First-principles data

Zn2SnO4 (P4122) with Mo on 12.5% of the Sn sites (1.5×10²¹ cm⁻³), periodic array of neutral dopants, at the undoped r2SCAN lattice, no spin-orbit coupling by LAK on r²SCAN geometries (remark: not checked against measurements) → majority-spin VB edge shift (doped − undoped), lowest split level -0.130 eV, spectral weight of the lowest component of the split valence band maximum in the majority-spin channel 16 %, dopant-induced shift ΔE of the second-lowest sublevel of the majority-spin valence-band edge 0.010 eV, majority-spin spectral weight of the second-lowest level of the split valence band edge 75 %